DFT results

## t-ZrO2
GW (G₀W₀@PBE) results
calculated band gap: 5.5 eV
observed: band gap = 5.8 eV (tetragonal)

## Pd3Cu in Cmmm, #65, +1.6% (001) biaxial strain
MEAM (force field) results
energy relative to the unstrained cell: 5.051 meV/atom
mean in-plane stress, positive in tension: 3.650 GPa

## TiTa2Nb3N6 in P3m1, #156, -1.6% (0001) biaxial strain
PET-MAD-S 1.6 (machine-learned potential) results
volume: 10 Å³ per atom

## HfZrCN in Pm, #6, -1% [010] uniaxial strain
PBE results
density of states within about 0.4 eV of the Fermi level: 0.235 states/eV per atom

## AgFeC2O6 in R-3, #148, -1% [0001] uniaxial strain
r²SCAN results
remark: not the ground state
net magnetic moment: 0.5 μB per atom

## ZrHg3 in Pm-3m
PBE results
elastic constant C44: 41.46 GPa
Poisson's ratio (Hill average): 0.359
longitudinal speed of sound in a polycrystal: 3.016 km/s
transverse speed of sound in a polycrystal: 1.415 km/s
elastic Debye temperature: 169.0 K

## ordered WSe1.5Te0.5 in P3m1, #156
r²SCAN results
calculated smallest direct gap: 1.162 eV

## SrHF in F-43m
LDA results
remark: doubtful
mean electron effective mass: 2.75 electron masses